Q: What does PBEsol give for Ti2VC3 in I4/mmm?
A: The basal-plane ρλ is 11.90 10⁻¹⁶ Ω m², the ρλ along the c-axis is 11.35 10⁻¹⁶ Ω m², the Voigt-Reuss-Hill Poisson ratio ν<sub>VRH</sub> is 0.211, the longitudinal wave speed c<sub>L</sub> in a polycrystal is 10.21 km/s, the transverse wave speed c<sub>T</sub> in a polycrystalline solid is 6.180 km/s and the Debye temperature (elastic) is 960.6 K.

Task: estimate the PBE result for hexagonal TaNbN<sub>2</sub> (tantalum niobium nitride) in P-6m2.
Answer: formation energy -1.2 eV per atom

Task: estimate the GFN1-xTB (tight binding) result for orthorhombic NbWMo<sub>2</sub>S<sub>8</sub> (niobium tungsten molybdenum sulfide) in Pmm2 (at 6 GPa).
Answer: atomic volume 16 A^3/atom

Task: estimate the LDA result for trigonal Ga<sub>4</sub>SeS<sub>3</sub> in P3m1 (at 4 GPa).
Answer: calculated E<sub>g</sub> (direct) 1.304 eV